DFT results

1. LiNd3YbNiO8 (space group C2): r²SCAN+U ρ_calc 7.20 g/cm3, energy above the convex hull of competing phases 61 meV atom⁻¹
2. CoLiCs2Cl6 (space group No. 164): DD-RSH-CAM with spin-orbit coupling calculated bandgap 6.04 eV
3. InKTe2 (space group No. 140): HSE calculated bandgap 1.77 eV
4. SF2 (space group No. 92): r²SCAN+D4 mean atomic volume 18.0 Å^3/atom
5. SrO2 (space group Pa-3): HSE net spin moment 0.00 μB per atom
6. Y5Sc2B13 (space group Pm): GGA-PBE net spin moment 0.00 μB per atom
7. CrLi2N2 (space group No. 72): r²SCAN ρ_calc 3.04 g/cm3, energy above the convex hull of competing phases 85 meV atom⁻¹, cohesive energy of the solid 3.97 eV atom⁻¹
8. Li2PbMnS4 (space group I-42m): r²SCAN formation energy -0.88 eV atom⁻¹